Calculated properties

[RPBE-D3//r2SCAN+rVV10] PMe3 adsorbed on α-cristobalite SiO2(101) with 4.9 single silanols per nm², coverage 0.61 per nm², intact (remark: the same calculation in r2SCAN+rVV10 missed its lab check): adsorption energy E_ads (negative = exothermic) = -0.64 eV
[binary-encounter-Bethe (BEB) theory on Hartree-Fock orbitals with an ωB97M-V threshold] gaseous HfBr4, name: hafnium tetrabromide (remark: not checked against measurements; Hartree-Fock's electronic state may differ from DFT's): peak total electron-impact ionisation cross-section = 18.7 Å², energy of the electron-impact ionisation cross-section maximum = 64 eV
[r2SCAN ΔSCF] amorphous HfO2 sandwiched between TiN(001) electrodes with 5.2 additional O atoms/nm², Hf atom (bonded to 5 O at 1.99 to 2.09 Å; 3.5 Å into the amorphous HfO2 from the electrode's outer plane) in a stack (remark: atoms' shifts narrowly missed their lab check; one small model of the interface; the stack has a lower, rebuilt form; the oxide's binding energies are probably too high): Fermi-referenced Hf 4f binding energy of the solid minus the vacuum-referenced value for HfF4 gas = -8.76 eV
[rev-vdW-DF2//r2SCAN+rVV10] otherwise H-covered GaN(0001), reaction AlCl3(g) + NH2* → NH(AlCl2)* + HCl(g) (exchange with a surface group; the two bonds swap partners) at a surface Ga atom, H on three top atoms in four, a neighbouring Ga bears H, 1.05 nm² cell (remark: not checked against measurements; the surface rearranged as it relaxed): E_ads of the unreacted molecule (negative = bound) = -2.43 eV, E(separated products) − E(separated reactants) = -0.30 eV, reaction energy excluding product desorption (separated reactants to adsorbed products) = -0.52 eV, product desorption energy = 0.22 eV
[r2SCAN+rVV10] bare (110) face of tungsten, reaction MeSH → CH3S* + H* (by C-H scission; MeSH = methanethiol), 1.13 nm² cell (remark: not checked against measurements): ΔEr for forming the adsorbed products from the non-interacting reactants = -2.35 eV
[transition-state theory on r2SCAN+rVV10] bare (111) face of copper, (cyclopentadienyl)tris(dimethylamido)hafnium adsorbed on a full inhibitor layer of butanethiol (bound by BuSH → C4H9S* + ½ H2; 6.1 per nm²), less one molecule per cell,, 1.48 nm² cell, gas at 10 Pa (remark: not checked against measurements; with estimated vibrations): log₁₀ of the equilibrium fractional surface coverage of the undissociated molecule at 250 °C, reactions excluded = -8.7
[DFT (r2SCAN)] monoclinic P21/c Hf0.5Zr0.5O2 co-doped with Ca (6.25%) and Nb (12.5%) on the cation sublattice, stress-free, one quasi-random Hf13Zr13Nb4Ca2O64 cell (remark: not checked against measurements): min(apc, bpc, cpc) = 5.131 Å, middle pseudocubic lattice parameter = 5.205 Å, longest edge of the pseudocubic cell = 5.304 Å
[ωB97M-V//PBE0-D3(BJ)] the gas-phase reaction POCl3 + NH3 → POCl2(NH2) + HCl (remark: not checked against measurements; the barrier from the reactants' complex may be much higher): apparent enthalpy barrier of the single step at 298 K, relative to infinitely separated reactants = 100.4 kJ mol⁻¹, one-step Gibbs free energy barrier at 298 K and 1 bar relative to the separated reactants = 143 kJ mol⁻¹, one-step Gibbs free energy barrier at 500 K and 1 bar relative to the separated reactants = 172 kJ mol⁻¹, one-step Gibbs free energy barrier at 700 K and 1 bar relative to the separated reactants = 202 kJ mol⁻¹
[r2SCAN+rVV10//rev-vdW-DF2] the reaction Al(Me-amd)(C2H5)2* → Al(Me-amd)(C2H5)* + C2H5* on Al/Ni-terminated NiAl(110), Me-amd: N,N'-dimethylacetamidinate (remark: this method puts whole depositions too far uphill): reaction energy at infinite separation of the adsorbed species = 0.04 eV
[DFT (r2SCAN)] Ru (space group P63/mmc), self-supporting film (orientation (0001), thickness 1.07 nm), 5 atomic layers, with 7.9 Cl atoms/nm² adsorbed in an ordered layer on the top face: Cl height above the topmost atom of the film = 1.94 Å, minimum distance between adsorbed Cl and its nearest Ru neighbor = 2.40 Å, shortest distance from adsorbed Cl to Cl = 2.71 Å
[hybrid DFT (HSE06)] diamond cubic Si (space group Fd-3m), Al on Si's site next to interstitial Co, in its lowest form at each charge: algebraically smallest eigenvalue of Pij, the elastic dipole tensor, in the 0 charge state (positive if the crystal expands) = 4.3 eV, intermediate principal elastic dipole component, charge 0 (sign convention: positive = expansive) = 4.3 eV, largest principal value of the elastic dipole tensor in charge state 0 (positive for lattice expansion) = 6.4 eV
[r2SCAN with semicore states] a-In–Ga–Zn–O with cation ratio In:Ga:Zn = 1:1:2, O atom (bonded to 2 In, 1 Ga and 1 Zn at 1.86 to 2.26 Å), defect-free, quenched sample 6 (remark: such values missed their lab check; a learned potential made the glass): nuclear quadrupole coupling constant C_Q of ¹⁷O = -2.43 MHz
[r2SCAN+rVV10] stack of two antiparallel SnSe2 monolayers slipping from the AbC AcB to the AbC BaC stacking sequence, at +4% biaxial strain, sites lettered from the bottom, anions in capitals (remark: this method missed its lab check): shear soliton width (Frenkel-Kontorova model) = 2.82 nm
[harmonic transition-state theory on r2SCAN+rVV10//rev-vdW-DF2] reaction Ti(N(CH3)2)4* → Ti(N(CH3)2)3* + N(CH3)2* on Si-terminated C49-TiSi2(021) (axes a < c < b) (remark: the same calculation in rev-vdW-DF2 missed its lab check on barriers): log10 of the forward rate constant in s⁻¹ at 200 °C = 8.5, log10 of the forward rate constant in s⁻¹ at 300 °C = 9.3, log10 of the forward rate constant in s⁻¹ at 400 °C = 9.9, lg(k_rev/s⁻¹) at 300 °C, site-normalised, unit coverages = -2.0, log10 of the reactive sticking probability at 300 °C = 0.0
[HSE06+rVV10 on r2SCAN+rVV10 geometries] single titanium atom on free-standing graphene with a C monovacancy under a 6% biaxial tensile strain (remark: not checked against measurements; leaving the opening costs more): penetration barrier through the sheet from the landing site = 1.72 eV
[transition-state theory on ωB97M-V//r2SCAN+rVV10] β-Si3N4(0001) with 6.0 OH and 6.0 NH per nm², carrying the product of Ru(dmbd)(CO)3 → Ru(dmbd)(CO)2* + CO, reaction Ru(dmbd)(CO)2* + H2 → Ru(dmbd)(CO)(H2)* + CO, 1.50 nm² cell, gas at 10 Pa (remark: not checked against measurements; the adsorbed and transition states count from slightly different forms of the surface; the reference surface relaxed to a lower form; the slab has a lower form): log10 of the first-order rate constant for reaction of the adsorbed species, in s⁻¹, at 250 °C = -2.9
[HSE06 on r2SCAN geometries] amorphous In-Ga-Zn oxide (In:Ga:Zn = 1:2:1), O atom (bonded to 2 In and 1 Ga; 2.70 Å from the defect) at interstitial H (charge -1; as a hydroxyl; nearest metals Ga at 2.5 Å, Ga at 2.6 Å, Ga at 2.6 Å, Ga at 2.6 Å and In at 2.6 Å) (remark: such values missed their lab check; a learned potential made the glass; metals trap two of the electrons, and in HSE06 such forms are almost never as stable as charge +1): nuclear quadrupole coupling constant C_Q of ¹⁷O = 4.19 MHz
[scalar-relativistic MP2] pair of neutral C and O atoms in vacuum, lowest electronic state found, classical scattering by the repulsive part of the potential, by centre-of-mass energy (remark: not checked against measurements): MTCS at 100 eV = 1.10 Å², MTCS at 300 eV = 0.624 Å², MTCS at 1000 eV = 0.230 Å², MTCS at 3000 eV = 0.0758 Å²
[optB88-vdW//rev-vdW-DF2] AlClI adsorbed on Al/Ir-terminated IrAl(110) (remark: the same calculation in rev-vdW-DF2 missed its lab check; some starts fell apart, so it may be short-lived): formation energy referenced to solid Al and gas-phase HCl, HI and H2 = -4.38 eV
[r2SCAN+rVV10 in VASP] Fe grown pseudomorphically on Ag(100) (remark: this method missed its lab check on wetting): per-atom atomization energy of the first adsorbed monolayer, to free atoms and the bare substrate = 3.52 eV, E_buried − E_overlayer per film atom, for the first monolayer under the top substrate layer = -0.48 eV
[DFT (PBEsol)] Zn and Mo co-doped wurtzite GaN (6.25% and 2.08% of cation sites, respectively), stress-free, one quasi-random Ga44Zn3MoN48 cell, uniform polarization reversal through the layered hexagonal structure (remark: the same calculation in r2SCAN+rVV10 missed its lab check; real films switch at far lower fields): intrinsic coercive field from the maximum slope of the switching path, forward = 33.7 MV/cm, intrinsic coercive field for backward switching, from the steepest slope of the energy path = 34.7 MV/cm
[rev-vdW-DF2//PBE0-D3(BJ)] gas-phase reaction Al(N(CH3)2)2Cl → Al(N(CH3)2)(CH3N)Cl + CH3 (remark: not checked against measurements): enthalpy change for the reaction at 298 K = 357.2 kJ mol⁻¹
[binary-encounter-Bethe (BEB) theory on Hartree-Fock orbitals with an ωB97M-V threshold] gaseous InMe(nPr), name: methyl(propyl)indium (remark: not checked against measurements): peak total electron-impact ionisation cross-section = 15.8 Å², energy of the electron-impact ionisation cross-section maximum = 72 eV
[DFT (r2SCAN)] InGaZnO4 in the amorphous state, O atom (bonded to 2 Ga and 2 Zn; 3.86 Å from the defect) at an O vacancy holding one H (charge +1; as H on metal; the missing O was bonded to 1 In, 2 Ga and 1 Zn; nearest metals Ga at 1.8 Å, Zn at 2.1 Å, In at 2.3 Å, Ga at 2.3 Å and Ga at 3.4 Å) (remark: not checked against measurements; a learned potential made the glass; without the cell's charged background, about 0.2 eV higher per unit of positive charge; with the core hole its sign may differ): ΔEB(O 1s, initial state) with respect to the pristine-film O average = 0.69 eV, initial-state O 1s core-level binding energy shift relative to the same atom in the defect-free structure = 0.12 eV
[RPBE//rev-vdW-DF2] Cl(ads) on HfN(100), Hf/N-terminated (remark: the same calculation in rev-vdW-DF2 missed its lab check on binding energies; the program warned about an electronic state): ΔG_ads (harmonic approximation, 200 °C, 10 Pa) = -3.50 eV, ΔG_ads (harmonic approximation, 300 °C, 10 Pa) = -3.30 eV, ΔG_ads (harmonic approximation, 400 °C, 10 Pa) = -3.11 eV
[DFT (r2SCAN)] 4H-SiC (space group P6₃mc) with 0.781% of the Si atoms replaced by Ge (3.8×10²⁰ cm⁻³), periodic array of neutral dopants, site beside 4 C (hexagonal), at the undoped r2SCAN lattice, site symmetry 3m, no spin-orbit coupling (remark: not checked against measurements; another form is close in energy, and other methods may prefer it): impurity scattering potential for electrons (rms matrix element times cell volume) at q = 1.18 Å⁻¹ and 0.00 eV from the conduction band edge = 4 eV Å³
[a collision-limit estimate on ωB97M(2)//PBE0-D3(BJ)] gas-phase reaction SnMe3(O2CH) → SnMe3 + O2CH (remark: not checked against measurements): common logarithm of an upper bound on the high-pressure-limit rate constant in s⁻¹ at 200 °C = -27.4, common logarithm of an upper bound on the high-pressure-limit rate constant in s⁻¹ at 300 °C = -19.3, common logarithm of an upper bound on the high-pressure-limit rate constant in s⁻¹ at 400 °C = -13.6
[scalar-relativistic LDA] pair of neutral Ti and Se atoms in vacuum, lowest electronic state found, classical scattering by the repulsive part of the potential, by centre-of-mass energy (remark: not checked against measurements): MTCS at 100 eV = 3.82 Å², MTCS at 300 eV = 2.33 Å², MTCS at 1000 eV = 1.17 Å², MTCS at 3000 eV = 0.583 Å²
[scalar-relativistic r2SCAN] pair of neutral Zn and Cs atoms in vacuum, lowest electronic state found, spin-unrestricted: ⟨S**2⟩ at r = 1.3 Å = 0.77, ⟨S**2⟩ at r = 1.4 Å = 0.77, ⟨S**2⟩ at r = 1.5 Å = 0.76, ⟨S**2⟩ at r = 1.6 Å = 0.76, ⟨S**2⟩ at r = 1.8 Å = 0.76, ⟨S**2⟩ at r = 2 Å = 0.76
[hybrid DFT (HSE06)] regular Al-O bond near the a-Al2O3/a-InGa3Zn2O8 interface, 1.9 Å into the amorphous Al2O3 from interface 1, total charge 0, reaction: Al-O + H2 → Al-H + H-O (remark: one path at one site in one model; not checked against measurements): initial-state energy, EIS, with the lone neutral site and H2 in the gas phase as the energy zero = 1.71 eV, ETS relative to neutral site + H2(g) = 2.55 eV, relative energy of the final state (zero: separated neutral site and H2 gas molecule) = 2.43 eV
[r2SCAN on r2SCAN+rVV10 geometries] adsorbate-free Co (0001) facet, surface Co atom (bonded to 9 Co, and to O of the adsorbate; 0.1 Å above the adsorbate-free surface's top heavy atom; one of 3 alike) beside reacted N2O (split into N2 (on Co) and O (on Co)), coverage 1.19 per nm² (remark: other products may be lower): Q_Bader of Co (ground state) = 0.26 e, final-state Bader charge of Co, including the core-hole charge = 0.11 e, site-resolved Co spin moment in the electronic ground state = 1.89 μ_B, μ_spin(Co) with the core hole = 0.57 μ_B
[ωB97M-V//ωB97X-D3(BJ)] gaseous Si(allyl)Cl2, name: (allyl)dichlorosilicon (remark: not checked against measurements): adiabatic EA (anion rearranges during geometry optimization) = 2.47 eV